Calculated properties

orthorhombic ScAgSe2(001) (space group P212121), 19.6 Å film / DFT (PBEsol) / computed Eg (direct): 0.612 eV
monoclinic MgBi2O4(010) (space group C2/m), 8.4 Å film / DFT (PBEsol) / electron affinity (EA): 3.1 eV
cubic HgTl(110) (space group Pm-3m), 13.3 Å film / HSE03+SOC / DOS within ~0.2 eV of EF: 0.460 states/eV per atom
cubic BaSrCrNbO6 (space group F-43m) / rSCAN (remark: not the ground state) / maximum site-projected spin moment: 2.760 μ_B
orthorhombic Ti2TaSi6 (space group C222), neutral Si vacancy (10-fold site), 36-atom cell, from the pure elements / SOGGA (remark: doubtful: it includes the strain energy of another functional's geometry) / formation energy E_f: 3.6 eV
Pt3Ag2, (0001) surface slab, about 12 Å thick, with Cu for the outermost Pt / HSE12s / computed VBM–CBM gap: 0.0 eV
rhombohedral Ti2PdCu2Zn2(10-11) (space group R-3m), 3.6 Å film / HISS / magnetic moment: 0.4 μB per atom
monoclinic Pb4Cd2Se3Te3 (space group Cm) / r2SCAN meta-GGA / lattice parameter a: 14.47 angstrom / b-axis length: 4.385 angstrom / c lattice constant: 12.43 angstrom
tetragonal Ir5Pt (space group P4/mmm) / PET-OMAD-S (machine-learned potential) / formation energy from the elements: 0.0 eV/atom
rhombohedral CrWN2(11-20) (space group R3m), 7.1 Å film / HSE06 hybrid DFT (remark: not the ground state; doubtful: it includes the strain energy of another functional's geometry) / specific surface energy: 2.0 J/m^2
Nb3MoIr6Co6 (space group Imm2) / DFT (PBEsol) / magnetic moment: 0.1 μB per atom
orthorhombic RbAuCdS2 (space group Pcca) / PET-MAD-S 1.6 (machine-learned potential) / formation energy from the elements: -0.9 eV/atom
trigonal In6AsP5 (space group P31m) / DFT (PBEsol) / cell volume per atom: 26 A^3/atom
YSc2InN4 (space group Cmmm), Ge substituting for In, 1 in 6 / DFT-LDA (remark: doubtful: it includes the strain energy of another functional's geometry) / substitutional energy: 0.4 eV
monoclinic Sr2ZnAsBi (space group P21/m), neutral Zn antisite on the Bi site, 30-atom cell, from the pure elements / r2SCAN meta-GGA / formation energy E_f: 2.4 eV
orthorhombic CoCu5Pd3 (space group Imm2) / EAM (force field) / Hill-averaged shear modulus GH: 36.53 GPa / Young's modulus (Voigt–Reuss–Hill average): 100.7 GPa / ω_max(Γ) of the simulation cell: 225.6 cm-1 / ΔH_mix relative to CoPd8 (I4/mmm) and CoCu8 (I4/mmm): -4.690 meV per atom / ν_VRH: 0.378 / aggregate compressional wave velocity VP: 4.327 km s⁻¹
monoclinic WTa4Nb2 (space group Cm) / PET-MAD-S 1.6 (machine-learned potential) / cell volume per atom: 18 A^3/atom
monoclinic YLuNb2O8 (space group P2), neutral O vacancy (site 4 of 4), 24-atom cell / r2SCAN meta-GGA / maximum displacement of a host atom from its unrelaxed position: 0.220 angstrom
Ba2LaTaO6 (space group R-3), Hf substituting for Ba, 25% Hf / evGW0@r2SCAN / computed max. energy gap near EF: 3.374 eV / computed occupied-unoccupied gap: 1.448 eV
orthorhombic CaNbO3(001), 10.9 Å film / r2SCAN meta-GGA / specific surface energy: 1.4 J/m^2
tetragonal ScRu2Ga2 (space group P4/mbm), neutral Sc antisite on the Ga site, 30-atom cell / HSE06 hybrid DFT / DOS within ~0.4 eV of EF: 0.321 states/eV per atom
MgPd2As, (001) surface slab, about 8 Å thick (on the ordered crystal's own axes) / HSE12s / computed VBM–CBM gap: 0.0 eV
trigonal Sr3NbTi2O9 (space group P-3m1), O-site N (next to 2 Ti), 1 in 27 / HISS / DOS within ~0.4 eV of EF: 0.150 states/eV per atom
orthorhombic ScSbTe(100) (space group Pnma), 15.0 Å film / DFT (PBEsol) / specific surface energy: 0.9 J/m^2